Te3SeO8 in Ama2 was studied in HSE06+D3(BJ) (remark: doubtful: the cell and its end members may not have kept one structure), where its energy of mixing from SeO2 and TeO2 in the P42/mbc structure equals -1.199 meV/atom.

TeSe3O8 in Ama2 was studied in r2SCAN+D4 (remark: doubtful: the cell and its end members may not have kept one structure), where its energy of mixing from SeO2 and TeO2 in the P42/mbc structure equals 3.034 meV/atom.